- ordered ZnS0.4Se0.6 (Imm2): DFT-r2SCAN frequency of the lowest Γ-point optical mode (negative values denote imaginary frequencies) 56.43 1/cm
- Ge2LaNi2Ta (P-3m1): HSEsol+SOC cell volume per atom 17.2 Å³/atom
- HfZrNi4B4 (Cmmm), +2.4% shear strain between [001] and [010]: PET-MAD-S 1.6 (machine-learned potential) total energy per atom referenced to zero strain 2.770 meV per atom, tangential stress 3.706 GPa
- ordered Cd0.5Hg0.25Zn0.25Te (Pm): DFT-r2SCAN formation enthalpy -0.46 eV/atom